Calculated properties

| formula | space group | case | theory | remark | ΔE_f [eV] |
|---|---|---|---|---|---|
| HfNbC2 | R-3m | neutral O interstitial, 28-atom cell, from the pure elements | r²SCAN | - | 1.07 |
| ordered AlSe0.75S0.25 | Cm, No. 8 | neutral Al_S center, supercell size: 32 atoms, reference: pure elements | LAK | doubtful: it includes the strain energy of another functional's geometry | 5.26 |
| Mo2S3Te | P3m1 | neutral O interstitial, 24-atom cell, from the pure elements | r²SCAN | doubtful: it includes the strain energy of another functional's geometry | 1.18 |
| Al5BiSb4 | I-4m2, No. 119 | neutral Al_i center, supercell size: 50 atoms, reference: pure elements | r2SCAN+D4 | doubtful: it includes the strain energy of another functional's geometry | 2.30 |
| ordered CdS0.5Se0.375Te0.125 | Pm, No. 6 | neutral Te_Cd center (site 3 of 8), supercell size: 32 atoms, reference: pure elements | r²SCAN | doubtful: it includes the strain energy of another functional's geometry | 3.10 |
| S4TaW | P-6m2, No. 187 | neutral V_W center, supercell size: 24 atoms, reference: pure elements | PBE+D3(BJ) | - | 6.34 |
| ClGe2PZr2 | P4mm, No. 99 | neutral Cl_Ge center, supercell size: 24 atoms, reference: pure elements | LDA | doubtful: it includes the strain energy of another functional's geometry | 0.51 |
| ordered Ge0.5SiSn0.5C | P3m1, No. 156 | neutral V_Ge center, supercell size: 24 atoms, reference: pure elements | AM05 | doubtful: it includes the strain energy of another functional's geometry | 0.33 |